Computed values

Compound; Symmetry; System; Method; Result; measured
orthorhombic ordered WSi1.5Ge0.5; Amm2, no. 38; -; DFT (PBEsol); electronic density of states near the Fermi level (within about 0.2 eV) 0.116 states/eV per atom; -
ReVS3Se; P3m1; -; r2SCAN+rVV10; electronic density of states near the Fermi level (within about 0.2 eV) 0.737 states/eV per atom; -
L12 Pd3Fe; Pm-3m, no. 221; -; DFT (LDA); "electronic density of states near the Fermi level (within about 0.2 eV) 0.996 states/eV per atom; mean carrier speed at the Fermi energy 2.605 10⁵ m/s; spin polarisation of the electronic states near the Fermi level -50.19 %; largest local spin magnetic moment μ_spin 3.067 μB"; ordered moment 2.72 μB (Cu3Au type, for Fe, ordered state)
MoReSe4; -; sheet; DFT (PBEsol); electronic density of states near the Fermi level (within about 0.2 eV) 0.465 states/eV per atom; -
tetragonal K2TiMoS6; P4/mmm, no. 123; external pressure of 6 GPa; DFT (LDA); electronic density of states near the Fermi level (within about 0.2 eV) 0.480 states/eV per atom; -
Ag2CuSn; P21/m; -2.25% biaxial strain in the (010) plane, other dimensions held; DFT (PBEsol); "electronic density of states near the Fermi level (within about 0.2 eV) 0.239 states/eV per atom; ΔE vs. the undeformed cell 13.71 meV per atom; mean in-plane normal stress in the tension-positive convention -5.997 GPa"; -
Mo5Ni; P-6m2; -; DFT (LDA); electronic density of states near the Fermi level (within about 0.2 eV) 1.107 states/eV per atom; -
titanium mononitride; -; -0.75% (001) biaxial strain; DFT (LDA); "electronic density of states near the Fermi level (within about 0.2 eV) 0.386 states/eV per atom; mean carrier speed at the Fermi energy 7.537 10⁵ m/s; ΔE vs. the undeformed cell 2.384 meV per atom; mean in-plane normal stress in the tension-positive convention -6.071 GPa"; -